r2SCAN meta-GGA predicts that AlMn3LaN4 [I4_1/a] has a calculated density of 5.84 g cm⁻³, an E_hull (compound itself excluded from the hull) of 63 meV atom⁻¹ and a cohesive energy of 5.01 eV per atom.

r2SCAN meta-GGA gives GaCoFeNb [F-43m] a calculated density of 8.73 g cm⁻³, an E_hull (compound itself excluded from the hull) of 86 meV atom⁻¹, a cohesive energy of 4.90 eV per atom and a total density of states (TDOS) at E_F of 0.32 per eV per atom.

r2SCAN meta-GGA gives WRu2O6 [I4_1/amd] a calculated density of 6.19 g cm⁻³, an E_hull (compound itself excluded from the hull) of 284 meV atom⁻¹ and a cohesive energy of 5.52 eV per atom.

r2SCAN meta-GGA predicts that TaNi2Si [P6_3/mmc] has a calculated density of 10.93 g cm⁻³, an E_hull (compound itself excluded from the hull) of 103 meV atom⁻¹, a cohesive energy of 6.01 eV per atom and a total density of states (TDOS) at E_F of 0.53 per eV per atom.

r2SCAN+rVV10 gives Ru2MgSe5 [Pca2_1] a calculated density of 6.80 g cm⁻³, an E_hull (compound itself excluded from the hull) of 100 meV atom⁻¹ and a cohesive energy of 4.27 eV per atom.

r2SCAN meta-GGA predicts that Cr2Au2C [P-3m1] has a calculated density of 12.33 g cm⁻³, a cohesive energy of 4.32 eV per atom and a total density of states (TDOS) at E_F of 0.312 per eV per atom.

r2SCAN meta-GGA predicts that NbGe5 [P-1] has a calculated density of 6.38 g cm⁻³, an E_hull (compound itself excluded from the hull) of 108 meV atom⁻¹, a cohesive energy of 4.36 eV per atom and a total density of states (TDOS) at E_F of 0.18 per eV per atom.

r2SCAN meta-GGA predicts that Ir9Rh3Fe4 [Pm-3n] has a calculated density of 17.15 g cm⁻³, an E_hull (compound itself excluded from the hull) of 28 meV atom⁻¹, a cohesive energy of 6.29 eV per atom and a total density of states (TDOS) at E_F of 0.89 per eV per atom.

r2SCAN meta-GGA predicts that MnNbAs [Pnma] has a calculated density of 8.20 g cm⁻³, an E_hull (compound itself excluded from the hull) of 2 meV atom⁻¹, a cohesive energy of 4.70 eV per atom and a total density of states (TDOS) at E_F of 0.45 per eV per atom.

r2SCAN+U gives vanadium dioxide(M1) a calculated density of 4.64 g cm⁻³ and an E_hull (compound itself excluded from the hull) of -9 meV atom⁻¹. Measurements on it find a density of 4.65 g/cm³ (specific gravity).

r2SCAN meta-GGA predicts that Ir5Os2Ru3Re2 [Amm2] has a calculated density of 19.86 g cm⁻³, an E_hull (compound itself excluded from the hull) of 63 meV atom⁻¹, a cohesive energy of 7.24 eV per atom and a total density of states (TDOS) at E_F of 0.81 per eV per atom.

r2SCAN+U predicts that TiNi2BaO6 [P1] has a calculated density of 5.65 g cm⁻³ and an E_hull (compound itself excluded from the hull) of 74 meV atom⁻¹.

r2SCAN meta-GGA gives Cs5Ca10Br2Cl2F21 [C2] a calculated density of 3.76 g cm⁻³, an E_hull (compound itself excluded from the hull) of 46 meV atom⁻¹ and a cohesive energy of 4.91 eV per atom.

r2SCAN+rVV10 predicts that CuRb2S2 [Immm] has a calculated density of 3.88 g cm⁻³, an E_hull (compound itself excluded from the hull) of 53 meV atom⁻¹ and a cohesive energy of 3.30 eV per atom.

r2SCAN+rVV10 predicts that Hf2AgSe4 [P2/m] has a calculated density of 7.79 g cm⁻³, an E_hull (compound itself excluded from the hull) of 157 meV atom⁻¹, a cohesive energy of 5.07 eV per atom and a total density of states (TDOS) at E_F of 0.36 per eV per atom.

r2SCAN+U+rVV10 gives NiZrF7 [P21] a calculated density of 4.33 g cm⁻³ and an E_hull (compound itself excluded from the hull) of 49 meV atom⁻¹.

r2SCAN+rVV10 gives Rh2Mn2S5 [P6_3/mmc] a calculated density of 5.27 g cm⁻³, an E_hull (compound itself excluded from the hull) of 187 meV atom⁻¹, a cohesive energy of 4.44 eV per atom and a total density of states (TDOS) at E_F of 0.57 per eV per atom.

r2SCAN+rVV10 gives AgPb3Se3Br [Pm-3m] a calculated density of 7.79 g cm⁻³, an E_hull (compound itself excluded from the hull) of 178 meV atom⁻¹, a cohesive energy of 3.22 eV per atom and a total density of states (TDOS) at E_F of 0.16 per eV per atom.

r2SCAN meta-GGA gives Ru5Mg [Pbcm] (without spin polarization) a calculated density of 9.86 g cm⁻³, a cohesive energy of 5.50 eV per atom and a total density of states (TDOS) at E_F of 0.76 per eV per atom.

r2SCAN meta-GGA predicts that AlGa2Mn5 [P4/mmm] has a calculated density of 6.73 g cm⁻³, an E_hull (compound itself excluded from the hull) of 31 meV atom⁻¹, a cohesive energy of 3.37 eV per atom and a total density of states (TDOS) at E_F of 0.63 per eV per atom.

r2SCAN meta-GGA predicts that NaSrCd2GeBi [P21/m] has a calculated density of 6.34 g cm⁻³, an E_hull (compound itself excluded from the hull) of 35 meV atom⁻¹, a cohesive energy of 2.32 eV per atom and a total density of states (TDOS) at E_F of 0.03 per eV per atom.

r2SCAN+rVV10 gives PtSi2As4 [P2_1/c] a calculated density of 6.60 g cm⁻³, an E_hull (compound itself excluded from the hull) of 144 meV atom⁻¹, a cohesive energy of 4.18 eV per atom and a total density of states (TDOS) at E_F of 0.07 per eV per atom.

r2SCAN+rVV10 gives TlRbGe2Te3 [C2] a calculated density of 5.04 g cm⁻³, an E_hull (compound itself excluded from the hull) of 158 meV atom⁻¹ and a cohesive energy of 2.95 eV per atom.

r2SCAN meta-GGA gives calcium selenite [R3c] a calculated density of 3.79 g cm⁻³, an E_hull (compound itself excluded from the hull) of 82 meV atom⁻¹ and a cohesive energy of 4.58 eV per atom.

r2SCAN meta-GGA predicts that ZnGeF4 [P2_1/c] has a calculated density of 3.83 g cm⁻³, an E_hull (compound itself excluded from the hull) of 86 meV atom⁻¹ and a cohesive energy of 3.81 eV per atom.

r2SCAN+U predicts that NiCa4O5 [R-3m] has a calculated density of 3.92 g cm⁻³ and an E_hull (compound itself excluded from the hull) of 40 meV atom⁻¹.

r2SCAN+rVV10 predicts that CrFe3As3 [C2/m] has a calculated density of 6.92 g cm⁻³, an E_hull (compound itself excluded from the hull) of 107 meV atom⁻¹, a cohesive energy of 4.05 eV per atom and a total density of states (TDOS) at E_F of 0.50 per eV per atom.

r2SCAN meta-GGA gives Mg3Co2Ru [P-3m1] a calculated density of 5.32 g cm⁻³, an E_hull (compound itself excluded from the hull) of 209 meV atom⁻¹, a cohesive energy of 3.33 eV per atom and a total density of states (TDOS) at E_F of 0.41 per eV per atom.

r2SCAN+U predicts that Rh2FeCuO5 [P-6m2] has a calculated density of 6.63 g cm⁻³ and an E_hull (compound itself excluded from the hull) of 20 meV atom⁻¹.

r2SCAN meta-GGA predicts that YCa2P [Pnma] has a calculated density of 2.83 g cm⁻³, an E_hull (compound itself excluded from the hull) of 175 meV atom⁻¹, a cohesive energy of 3.68 eV per atom and a total density of states (TDOS) at E_F of 0.14 per eV per atom.

r2SCAN meta-GGA gives BiCrBPTe6 [P1] a calculated density of 5.78 g cm⁻³, an E_hull (compound itself excluded from the hull) of 85 meV atom⁻¹ and a cohesive energy of 3.09 eV per atom.

r2SCAN meta-GGA gives Ir25Mn3 [R3] a calculated density of 20.87 g cm⁻³, an E_hull (compound itself excluded from the hull) of 30 meV atom⁻¹, a cohesive energy of 6.80 eV per atom and a total density of states (TDOS) at E_F of 0.85 per eV per atom.